First-principles data

When Ir_i diffusion in RuSi in No. 221 is calculated with RPBE on r2SCAN geometries (remark: not checked against measurements), the migration barrier in all three dimensions is 0.57 eV, the highest saddle-point energy along the Ir diffusion path relative to bulk Ir is 7.46 eV, the true interstitial energy above the ground-state configuration on a host lattice site is 0.00 eV and the interstitial migration energy E_m along a path that never takes a substitutional site is 0.60 eV.

We ran PBEsol ΔSCF on r2SCAN+rVV10 geometries on an N atom (in C2H10N3Si; bonded to H, N and Si) of the adsorbed product of the step N-SiH(NMe2)2* + N2H4 → N-SiH(NMe2)(NHNH2)* + HNMe2 (earlier: SiH(NMe2)3 binds at N-H and loses NMe2 as HNMe2) on β-Si3N4(0001) termination carrying 6.0 NH2 + 6.0 NH per nm² (at a coverage of 0.67/nm²) (remark: not checked against measurements; the product may have lower forms) and found that its N 1s core-level shift with respect to N bound to 2 H and another N in gaseous N2H4 is -2.73 eV.

When the attack of OH⁻, accompanied by N(CH3)4⁺, that cleaves the Si–N bond of Si(CH3)(NH2)2-NHSiH3 (a molecular model of SiCN) in water (associative mechanism, not the lowest pathway located, 3 additional explicit waters, preformed etchant complex at 1 mol/L) is calculated with PBE0-D3(BJ)/SMD//B3LYP-D4 (remark: this method missed its lab check; ωB97M-V's Si-N barriers are far below those from measured etch rates), the ΔG‡ at 25 °C (maximum rise in G from the reactants or any prior minimum) is 84.9 kJ/mol.

When a Zn atom (neighbours O at 1.90, 1.93 and 1.99 Å; H at 1.71 Å; nearest metal Zn at 2.90 Å; 1.71 Å from the defect) at an O vacancy holding one H (charge 0; as H on metal; the missing O was bonded to 1 Ga and 2 Zn; nearest metals Zn at 1.7 Å, Ga at 1.9 Å, Zn at 2.3 Å, Zn at 3.2 Å and Zn at 3.4 Å) in amorphous Ga-Zn oxide (Ga:Zn = 1:2) is calculated with HSE06 on r2SCAN geometries (remark: not checked against measurements; a learned potential made the glass; it may ionize in a larger cell; the isotropic part lacks core polarization; this form is never the stable one in HSE06), the zinc-67 isotropic hyperfine constant is 41.3 MHz, the principal ⁶⁷Zn HFCC (smallest in magnitude) is 37.7 MHz, the ⁶⁷Zn hyperfine tensor eigenvalue of second-largest magnitude is 38.8 MHz and the ⁶⁷Zn hyperfine principal value (largest in magnitude) is 47.5 MHz.

When the aqueous scission of the silicon–germanium bond in SiH(OH)2-GeH3 (a molecular model for SiGe) by HF in the presence of H3O⁺ (reactants plus 3 explicit H2O, preformed etchant complex conc. 1 M, associative mechanism) is calculated with B3LYP-D4/C-PCM (remark: this method missed its lab check; ωB97M-V's barriers for Ge and SiGe are far above those from measured etch rates), the ΔG(lower → upper point) at T = 25 °C using the barrier-determining pair from ωB97M-V is 86.8 kJ/mol.

We ran RPBE//rev-vdW-DF2 on SiH3 adsorbed on Si-terminated CoSi2(111) precovered with 5.4 Co per nm² (slab area 1.12 × 10⁻¹⁴ cm² per cell) (remark: the same calculation in rev-vdW-DF2 missed its lab check on clean surfaces) and found that its formation energy ΔE_f with respect to gaseous SiH4 and H2 is -1.80 eV and its change in adsorption energy relative to the clean surface (positive = weaker binding) is -1.34 eV.

When a single Zn adatom at an A step (with a square microfacet) of Hf(0001) is calculated with r2SCAN+rVV10 (remark: this method missed its lab check on barriers; the slab's magnetism may be an artefact), the hopping activation energy on the upper side of the step, on the terrace is 0.202 eV, the hop barrier for an adatom attached at the step's foot, moving along the step is 0.439 eV, the step-descent barrier by exchange, from the upper step edge is 0.843 eV and the ES barrier for descent by exchange, E_saddle(step) − E_saddle(terrace) is 0.779 eV.

We ran DD-RSH-CAM on interstitial Pt in GaAl3P4 in P-43m (an ordered alloy) (remark: a lower state may be missing; spin-orbit coupling matters here, and is left out; less sure for a partly filled d or f shell; a charge may not be stable; this method missed its lab check) and found that its (2+/+) CTL above the VBM is 0.15 eV and its (2+/+) CTL below the CBM is 2.31 eV.